BHCl* → BCl* + H* on Rh(100) was studied in rev-vdW-DF2 (remark: this method missed its lab check; the saddle is mainly another motion than the bond's breaking), where its reaction barrier measured from the adsorbed reactant equals 0.16 eV.

the dissociation of adsorbed (CH3)3CNH2 into adsorbed CH3C(CH2)(CH3)NH2 and H on Ru(0001) with 1.9 preadsorbed Cp ligands per nm² (1.59 nm² cell) was studied in RPBE//rev-vdW-DF2 (remark: the reactant is unbound in this method, so this means little), where its reaction barrier measured from the adsorbed reactant equals 0.98 eV.

the bond-breaking step Ir(CH2CHCH2)3* → Ir(CH2CHCH2)2(CH2CCH2)* + H* on oxygen-precovered iridium (111), 5.0 O nm⁻² (1.61 nm² cell) was studied in rev-vdW-DF2 (remark: this method missed its lab check on clean surfaces' barriers), where its reaction barrier measured from the adsorbed reactant equals 0.46 eV and its E_TS(covered) − E_TS(clean), both relative to the gas phase equals 0.06 eV.